{"formula": "CdLa3O", "sg": "Pm-3m, no. 221", "xc": "DFT-r2SCAN", "shear modulus [GPa]": 36, "Young's modulus [GPa]": 91}
{"formula": "SnEr2C", "sg": "P63/mmc, no. 194", "xc": "DFT-r2SCAN", "shear modulus [GPa]": 59.6, "Young's modulus [GPa]": 146}
{"formula": "BaYCuTe3", "sg": "Cmcm", "xc": "r2SCAN+rVV10", "shear modulus [GPa]": 21, "Young's modulus [GPa]": 55}
{"formula": "Ag5Ca2", "sg": "Ibam, no. 72", "xc": "DFT-r2SCAN", "shear modulus [GPa]": 18, "Young's modulus [GPa]": 49}
{"formula": "ullmannite-type NiSbSe", "xc": "DFT-r2SCAN", "shear modulus [GPa]": 53, "Young's modulus [GPa]": 135}
{"formula": "MgP2O6", "sg": "C2/c, no. 15", "xc": "DFT-r2SCAN", "shear modulus [GPa]": 58, "Young's modulus [GPa]": 142}
{"formula": "Pt4Mo", "sg": "Immm, no. 71", "xc": "DFT-r2SCAN", "shear modulus [GPa]": 115, "Young's modulus [GPa]": 303}
{"formula": "V4O9", "sg": "Pnma, no. 62", "xc": "DFT-r2SCAN", "shear modulus [GPa]": 48, "Young's modulus [GPa]": 127}
{"formula": "Co2La2Ge2N", "sg": "C2/m, no. 12", "xc": "DFT-r2SCAN", "shear modulus [GPa]": 48, "Young's modulus [GPa]": 124}
{"formula": "BeGeN2", "sg": "I-42d, no. 122", "xc": "DFT-r2SCAN", "shear modulus [GPa]": 155, "Young's modulus [GPa]": 373}
{"formula": "Ga16Co3Y4", "sg": "P4/mmm, no. 123", "xc": "DFT-r2SCAN", "shear modulus [GPa]": 66, "Young's modulus [GPa]": 161}
{"formula": "Nb3Sr2Li2O10", "sg": "I4/mmm, no. 139", "xc": "r2SCAN+rVV10", "shear modulus [GPa]": 80, "Young's modulus [GPa]": 198}
{"formula": "InHf", "sg": "P4/mmm, no. 123", "xc": "r2SCAN+rVV10", "shear modulus [GPa]": 63, "Young's modulus [GPa]": 158}
{"formula": "MnSe2O6", "sg": "P21/c, no. 14", "xc": "DFT-r2SCAN", "shear modulus [GPa]": 29, "Young's modulus [GPa]": 70}
{"formula": "V4SnO12", "sg": "C2/c, no. 15", "xc": "r2SCAN+rVV10", "shear modulus [GPa]": 50, "Young's modulus [GPa]": 123}
{"formula": "MnY4Se7", "sg": "Cm, no. 8", "xc": "DFT-r2SCAN", "shear modulus [GPa]": 30, "Young's modulus [GPa]": 79}